With r2SCAN+rVV10, we obtain for the etch step (*O)2SiF2 + CHF3(g) → (*O)SiF3 + *OCHF2 (CHF3 breaking the Si-O back bond; once the site has reacted with 1 HF) on amorphous SiO2 with 4.1 OH per nm² (at the Si that starts bonded to F at 1.57, F at 1.58, O at 1.60 and O at 1.61 Å, whose 1.61 Å bond breaks, 1.45 nm² cell) (remark: one patch of a glass that a learned potential made; one site of one small amorphous model; the saddle may be that of another motion; the surface is metastable, as it has a lower form) a Si-F distance at the transition state (a bond that the reaction forms) of 1.68 Å, a O-C distance at the transition state (a bond that the reaction forms) of 2.47 Å, a scissile F–C bond length in the transition structure of 2.43 Å and a scissile Si–O bond length in the transition structure of 1.71 Å.